* rhombohedral GaTlK$_2$F$_6$ (R$\bar{3}$, No. 148), $\mathrm{H_{F}}$, 1 in 18: PBEsol substitution energy 4.13 eV
* (11$\bar{2}$0) rhombohedral Cu$_4$Pt$_3$ surface (R3m, No. 160), 6.7 Å film: HISS calculated band gap 0.00 eV